First-principles data

formula	symmetry	case	method	work function φ [eV]
Cu2SnSe2S	Cmc21	(010) surface	r²SCAN	5.1
orthorhombic MnPt6Zn5	Cmmm	(112) surface	r²SCAN	4.8
orthorhombic CoGe2	Cmce	(210) surface, no spin	GGA-PBEsol	4.7
cubic Th4Ru7Sb6	Im-3m	(111) surface	r²SCAN	3.8
tetragonal W11Al4	P42/mnm	(101) surface	r²SCAN	4.3
orthorhombic PrNiSi2	Cmcm	(150) surface, no spin	r²SCAN	3.9
Magnéli phase V3O5	P2/c	(310) surface	r²SCAN	4.5
cubic Mn3InC	Pm-3m	(310) surface	r²SCAN	4.1